According to r2SCAN+rVV10, NH4Br in P-43m has a formation energy of -0.60 eV/atom. Experimentally, NH4Br (solid, Pm-3m) has a formation enthalpy of -64.61 kcal/mol, or -0.467 eV/atom (298 K).

At the rev-vdW-DF2 level, PNCl2 in Pna21, no. 33 shows a density of 2.21 g/cm³ and an energy above competing phases of 15 meV/atom. In the lab, it shows a density of 2.22 g/cm³ (poly(phosphonitrile chloride), orthorhombic, crystal density).